First-principles data

Crystal & Symmetry & Theory & Result \\
\hline
HfZrSSe3 & Pm & PBE+D3(BJ) & cell length a 6.002 Å; b 3.704 Å; unit-cell parameter c 6.398 Å; density ρ 6.289 g/cm3; average nearest-neighbor distance 2.603 Å; conventional-cell β 90.27 degrees \\
NbMoS2Se2 & P3m1 & r2SCAN+D3(BJ) & cell length a 3.314 Å; unit-cell parameter c 12.54 Å \\